DFT results

gaseous IrF2 by r2SCAN-D4//PBE0-D3(BJ) => energy of the broken-symmetry doublet relative to the quartet 36.2 kJ/mol
cobalt disilicide (CoSi₂) (Fm3̄m), off-stoichiometric, +0.2 at.% Co by r2SCAN + dilute-defect thermodynamics (remark: this method missed its lab check on diffusion in compounds; a lower path may exist) => Q_eff (300 °C, Co antisite-vacancy pair, formation + migration) 4.91 eV
clean (110) surface of molybdenum, reaction [C2H5S]* + MoO2Cl2 → Cl* + [C2H5S]MoO2Cl* at a full inhibitor layer of ethanethiol (bound by EtSH → C2H5S* + ½ H2; 5.9 per nm²), 1.54 nm² of surface per supercell by rev-vdW-DF2//r2SCAN+rVV10 (remark: not checked against measurements; from a constrained structure, not a true saddle; its electronic state is in doubt; the top may be a constrained point on the way into the layer) => apparent activation energy relative to the separated reactants 0.42 eV
polar orthorhombic (Pca21) Hf0.25Zr0.75O2 with Ge on 6.25% of the cation sites, stress-free, one quasi-random Zr23Hf7Ge2O64 cell by r2SCAN+rVV10 (remark: not checked against measurements) => bulk modulus (Voigt–Reuss–Hill average) 195 GPa, VRH shear modulus 96 GPa
YAl₃N₄ (Cm), C incorporated on the Al sublattice, ordered-alloy cell, site 2a, N coordination number 4, mean interatomic distance to these N atoms 1.96 Å by r2SCAN with HSE06 band edges (remark: the host's gap may be too narrow; this method missed its lab check) => (1+/1−) thermodynamic transition level above the valence band edge 2.59 eV, (1+/1−) thermodynamic transition level below the conduction band edge 1.12 eV
bare TiN(100), reaction MoO2Cl2 → MoO2Cl* + Cl* at a full inhibitor layer of HCOOH (bound by HCOOH → CHO2* + ½ H2; 5.6 per nm²), 1.78 nm² cell, gas at 10 Pa by transition-state theory on r2SCAN+rVV10 (remark: not checked against measurements; from a constrained structure, not a true saddle; the inhibitors move aside, over an unknown barrier; with estimated vibrations) => log10 of the attempt frequency for reaction from the adsorbed state in s⁻¹ at 400 °C 10.5, common logarithm of the forward reaction rate coefficient (per second, from the adsorbed state) at 400 °C -2.7
dititanium nitride (Ti₂N) (P4₂/mnm), C bound to the Ti vacancy, C coordinated by 6 Ti and 1 N, vacancy formation energy included, C referenced to diamond and removed Ti to elemental Ti by r²SCAN (remark: not checked against measurements) => energy of solution ΔE_sol (ZPE not included) 3.10 eV
beta-Ga2O3 (C2/m), Rh on Ga's site, in its lowest form at each charge by HSE06 (remark: the supercell may bias an open shell's anisotropy; not checked against measurements) => thermodynamic transition level ε(+1/0) relative to the valence band maximum at a hydrostatic volumetric strain of -1.5% 1.530 eV, thermodynamic transition level ε(+1/0) relative to the valence band maximum at a hydrostatic volumetric strain of +1.5% 1.499 eV, Fermi level above E_V at which the stable charge state changes between +1 and 0, with -2% biaxial strain in the (001) plane 1.562 eV, Fermi level above E_V at which the stable charge state changes between +1 and 0, with +2% biaxial strain in the (001) plane 1.373 eV, thermodynamic transition level ε(+1/0) relative to the valence band maximum, uniaxial stress along [100] giving -1% strain 1.532 eV, thermodynamic transition level ε(+1/0) relative to the valence band maximum, uniaxial stress along [100] giving +1% strain 1.495 eV
platinum (Pt) (Fm3̄m), shear plane (111), shear direction [1̄1̄2], remaining stresses zero by r²SCAN (remark: a lower, probably false magnetic state was set aside; past the first instability in r2SCAN) => energy increase ΔE relative to the unsheared crystal at 7% shear strain 11.1 meV atom⁻¹, energy increase ΔE relative to the unsheared crystal at 10.5% shear strain 22.5 meV atom⁻¹, energy increase ΔE relative to the unsheared crystal at 12.2% shear strain 28.8 meV atom⁻¹, energy increase ΔE relative to the unsheared crystal at 14% shear strain 35.4 meV atom⁻¹, energy increase ΔE relative to the unsheared crystal at 15.8% shear strain 42.1 meV atom⁻¹, energy increase ΔE relative to the unsheared crystal at 17.5% shear strain 48.5 meV atom⁻¹
CH₃Br adsorbate on (021)-oriented C49 TiSi₂ terminated by its Si plane (lattice constants a < c < b) by r2SCAN+rVV10//rev-vdW-DF2 (remark: the same calculation in rev-vdW-DF2 missed its lab check on binding energies) => Gibbs adsorption energy within the harmonic approximation at 200 °C and 10 Pa 0.74 eV, Gibbs adsorption energy within the harmonic approximation at 300 °C and 10 Pa 0.96 eV, Gibbs adsorption energy within the harmonic approximation at 400 °C and 10 Pa 1.17 eV
Co(0001) with a terrace Br coverage of 4.8 nm⁻², etch step *CoBr + *Br → CoBr2(g) (the Co is an adatom, and takes Br from the terrace), periodic surface cell, 0.84 nm² in area by RPBE//r2SCAN+rVV10 (remark: not checked against measurements; the open-shell product is less sure; the product is barely a minimum) => energy change on desorption of the gaseous product 1.59 eV
bare GaN(10-10), surface Ga atom (bonded to 3 N, and to S of the adsorbate; 0.1 Å above the adsorbate-free surface's top heavy atom) beside reacted EtSH (split into C2H5S (on Ga) and H (on N)), coverage 1.01 per nm² by HSE06 ΔSCF on r2SCAN+rVV10 geometries (remark: its lab check passed, but had no case like this; its calibration, in a metal, may not carry over; other products may be lower) => Ga 2p3/2 XPS binding energy referred to the vacuum level of the surface before adsorption and calibrated to a single measured peak 1121.83 eV
3-layer WSe₂ nanosheet with mirror-symmetric AbA–BcB–AbA stacking, bottom-up stacking notation, uppercase anions by rev-vdW-DF2 with spin-orbit coupling (remark: not checked against measurements) => absolute K-point VBM position (referenced to the vacuum above) -5.036 eV, contribution of layer 1 from the bottom to the valence band maximum 1 %, contribution of layer 2 from the bottom to the valence band maximum 98 %, contribution of layer 3 from the bottom to the valence band maximum 1 %, CBM at 0.56 of Γ→K vs. vacuum (top surface) -4.030 eV, wavefunction weight on layer 1 from the bottom at the conduction band edge E_c 30 %
gallium monoarsenide (GaAs), P incorporated on the Ga sublattice, charge-neutral by HSE06 (remark: from a small supercell, whose images affect the defect strongly; the force constants are rough) => P–As bond-stretching stiffness for each of the 4 As atoms closest to P 3.2 eV/Å²
F-terminated amorphous Al₂O₃ (7.2 F nm⁻²), surface Al atom (bonded to F and 4 O, and to Cl of the adsorbate; 1.7 Å below the adsorbate-free surface's top heavy atom) beside intact adsorbed AlCl3, surface coverage 0.90 nm⁻² by HSE06 ΔSCF on r2SCAN+rVV10 geometries (remark: its lab check passed, but had no case like this; one small patch, and a learned potential made the glass; the surface is metastable, as it has a lower form; a bond of the surface opens) => XPS chemical shift of Al 2p3/2 from the substrate component 0.61 eV
amorphous In₂O₃, In atom (bonded to 5 O and 1 H; to 5 O without the defect; 2.03 Å from the defect) at interstitial H (charge -1; as H on metal; nearest metals In at 1.8 Å, In at 2.0 Å, In at 3.1 Å, In at 3.4 Å and In at 3.4 Å) by HSE06 on r2SCAN geometries (remark: such values missed their lab check, which had only other elements; a learned potential made the glass; usually not the lowest form at this charge; includes a lasting rearrangement of the glass; the sign means little, as η is near 1) => ¹¹⁵In quadrupolar coupling constant C_Q 156 MHz
the gas-phase reaction Si(CH3)3(N(CH3)2) + B(OH)(OSiH3)2 → Si(CH3)3(OB(OSiH3)2) + HN(CH3)2, second reactant: a molecular model of boron's hydroxyl; surface modeled: silica by PBE0-D3(BJ)//ωB97X-D3(BJ) (remark: not checked against measurements) => enthalpy of reaction at 298 K -57.7 kJ/mol
free-standing (011) slab of polar orthorhombic (Pca21) HfO₂ with 6 cation layers, spontaneous polarization along c, positive termination gains 1 F⁻ and negative termination has 1 O swapped for F, both per 37 Å² by r2SCAN+rVV10 (remark: not checked against measurements) => cation layer 1 effective coordination number (layers numbered from the +P face) 5.5, cation layer 2 effective coordination number (layers numbered from the +P face) 6.5, cation layer 3 effective coordination number (layers numbered from the +P face) 6.8, cation layer 4 effective coordination number (layers numbered from the +P face) 6.6, cation layer 5 effective coordination number (layers numbered from the +P face) 6.8, cation layer 6 effective coordination number (layers numbered from the +P face) 5.3
ordered Sc₀.₁₂₅Al₀.₈₇₅N (Cm), La incorporated on the Al sublattice, ordered-alloy cell, site 2a, N coordination number 4, mean interatomic distance to these N atoms 1.91 Å by r2SCAN with HSE06 band edges + a polaron self-interaction correction => no-phonon line energy for electron trapping by the defect in charge state +1 4.53 eV, structural relaxation energy after a defect of charge +1 captures an electron 0.62 eV, mean phonon energy E_ph for capture of an electron by the +1 charge state 69 meV, lower bound on the HR factor for electron capture at charge +1 8.9, classical barrier for nonradiative electron capture in the +1 charge state 6.21 eV, FWHM at 300 K of the luminescence from electron capture by a centre of charge +1 0.52 eV
Ge(001)-2×1:H (otherwise fully H-covered) at +1.5% in-plane strain, reaction Cl* + H* → HCl(g) (recombinative desorption) at neighbouring atoms of two dimers in one row (Ge-Cl and Ge-H), slab model with a 2.64 nm² lateral cell by HSE06-D3(BJ)//r2SCAN+rVV10 (remark: r2SCAN+rVV10 missed its lab check on barriers; no saddle was found) => E_act 2.35 eV
complexation of [GeCl₃(OH)] by Cl⁻ in water that consumes H⁺ and yields [GeCl₄] plus H₂O by ωB97M-V/C-PCM//B3LYP-D4 with no outer waters and a literature proton hydration energy (remark: not checked against measurements, and ωB97M-V/SMD's mean absolute error on binding constants is 8.1 log units) => decadic logarithm of K_eq at 25 °C -3.7
amorphous InGaZnO₄ generated with a cooling rate of 3 K/ps, O atom (bonded to 1 In and 2 Ga; 3.04 Å from the defect) at an O vacancy (charge 0; the missing O was bonded to 3 In and 1 Zn; nearest metals In at 1.4 Å, In at 2.0 Å, In at 2.7 Å, Zn at 2.7 Å and Ga at 3.1 Å) by r²SCAN (remark: such values missed their lab check; a learned potential made the glass; it may ionize in a larger cell) => ¹⁷O quadrupolar coupling constant C_Q 5.73 MHz, quadrupole asymmetry parameter η 0.75
wurtzite AlN (P63mc), interstitial Al, charge +2, spin 1/2, about C3v symmetry, nucleus: N with 4 Al at 1.88 to 1.90 Å, 4.72 Å from the atom with the most spin, mean of 3 alike by HSE06 (remark: this charge is never the stable one; rough, as it's sensitive to the k-mesh) => a_iso(¹⁴N) 3.06 MHz, axial part b of the ¹⁴N hyperfine interaction (A∥ = a_iso + 2b) 0.14 MHz
V_O defect in amorphous In-Zn oxide, In/Zn = 2/1, mean over samples, Fermi level at the conduction band minimum, against ½O₂ by r²SCAN (remark: a learned potential made the glass; not checked against measurements) => formation energy of the most stable site plus percolation barrier for migration, charge +2 2.27 eV